Simulation summary

Crystal  Space group  Theory  Result
Ir2CuO6  P42/mnm  r2SCAN+U  average volume of copper atoms by Bader partitioning 8.2 Å^3; average volume of iridium atoms by Bader partitioning 11.4 Å^3; average volume of oxygen atoms by Bader partitioning 10.4 Å^3
Sc2Zn5Ga  Cmcm  r²SCAN  λ at the reflectance dip 440 nm; reflectance at the dip 42 %
Pd2GeAs  Pmc21  r²SCAN  ΔHf -0.3 eV per atom
InMg2SbN4  Pmn21  r²SCAN  incompressibility 131 GPa
Zn2Ag3La  P6/mmm  r²SCAN  average volume per atom 20 Å³/atom
C12H10Eu2O16  P-1  r2SCAN+rVV10  Bader partial charge averaged over Eu sites 2.27 e; Bader partial charge averaged over H sites 0.53 e; Bader partial charge averaged over C sites 0.87 e; Bader partial charge averaged over O sites -1.27 e
Mo3VNb  Cmcm  r²SCAN  Nb 4d PDOS at EF (states/eV/Nb atom) 0.46; V 3d PDOS at EF (states/eV/V atom) 0.52; Mo 4d PDOS at EF (states/eV/Mo atom) 0.44
YZrBi  P4/nmm  r2SCAN+rVV10  d ln M/d ln V 2.61; bulk modulus 81.4 GPa
NaCuNpTe3  Cmcm  r2SCAN+rVV10  magnetic moment 0.0 μB per atom
In3AsTeSe2  Cm  HSE  computed lowest direct bandgap 1.15 eV; computed Eg^SOC 1.08 eV; computed spin-orbit-corrected direct band-gap energy 1.08 eV
Sr2AlUS6  P21/c  r2SCAN shifted to the HSE06 gap  long-wavelength limit of the optical refractive index n∞ 2.47; electronic part of the relative permittivity (εel) 6.08; RI at 589 nm 2.64; static electronic birefringence 0.014; optical anisotropy Δn (589 nm) 0.018; lowest photon energy with direct absorption coefficient α_dir ≥ 1 μm⁻¹ 2.90 eV
C19H14Cl2O3  P21  HSE  computed lowest direct bandgap 4.39 eV; computed Eg^SOC 4.39 eV